Simulation summary

DD-PBE0 on HSE06 geometries predicts that a substitutional technetium impurity at the gallium site in hexagonal gallium(III) nitride (charge +1, spin 1/2, about Cs symmetry, nucleus: Ga with 4 N at 1.93 to 1.97 Å, 3.26 Å from the atom with the most spin, mean of 2 alike) has a C_Q(⁶⁹Ga) of 11.8 MHz and a local spin population from Voronoi analysis of 0.002 electrons. r²SCAN on HSE06 geometries gives a Ga-site vacancy neighboring Ca at the Ga position (V_Ga–Ca_Ga) in beta-gallia [C2/m, no. 12] (charge -1, spin 1/2, on the Ga site with 4 O at a mean 1.84 Å and the Ga site with 6 O at a mean 2.00 Å, about C1 symmetry, nucleus: Ga with 4 O at 1.83 to 1.85 Å, 3.96 Å from the atom with the most spin) a C_Q(⁶⁹Ga) of 16.4 MHz and a local spin population from Voronoi analysis of 0.001 electrons.